First-principles data

Within r2SCAN, a V_O–H complex near the m-HfO2(001)/a-SiO2 interface (2.5 Å into the monoclinic HfO2 from interface 1) (remark: one site in one model; a metastable level in HSE06; the passivant doesn't stay bonded at the defect; its depth differs with its charge; the same calculation in HSE06 missed its lab check) is found to have a height of the +3/+2 charge-state transition level above the valence band maximum of monoclinic HfO2 of 2.52 eV.